Calculated properties

[r2SCAN on r2SCAN+rVV10 geometries] a free-standing (111) film of 6 cation layers cut from monoclinic (P21/c) HfO2, bare, doped with 2 Y for Hf and 1 O vacancy per 49 Å² cell, dopants in the middle layers (remark: not checked against measurements): dopant solution energy (bixbyite Y₂O₃ consumed, monoclinic HfO₂ formed) = 0.747 eV per Y, absolute change on doping in the vacuum-level difference between the two faces = 0.24 eV